Calculated properties

Crystal & Space group & Method & Density [g/cm³] & Energy above competing phases [meV/atom] & Cohesive energy [eV/atom] & States at Fermi level [per eV per atom] \\
\hline
Hf₄ON & P2₁/c & DFT (r2SCAN) & 13.49 & 41 & 7.13 & 0.43 \\